compound, space group, system, method, remark, surface energy σ [J m⁻²]
Cr4TcMn5H10 (210) surface, P4/m, -, r2SCAN meta-GGA, -, 1.4
Re3HSe4 (110) surface, C2/m, -, r²SCAN+rVV10, -, 0.4
Sr2RuO5, Pnma, (001) surface, r2SCAN meta-GGA, -, 0.6
HgSnAs2, I-42d, (100) surface, r²SCAN+rVV10, perhaps lowered by a distortion, 0.6